When the In0.1875Al0.125Ga0.6875As/Al0.5Ga0.5As0.9375Sb0.0625 heterojunction grown on GaAs(001) is calculated with HSE06 with spin–orbit coupling, the conduction band lineup (Al0.5Ga0.5As0.9375Sb0.0625 measured from In0.1875Al0.125Ga0.6875As) is 0.408 eV, the valence band lineup (In0.1875Al0.125Ga0.6875As measured from Al0.5Ga0.5As0.9375Sb0.0625) is 0.156 eV, the computed bandgap of In0.1875Al0.125Ga0.6875As is 1.23 eV and the computed bandgap of Al0.5Ga0.5As0.9375Sb0.0625 is 1.79 eV.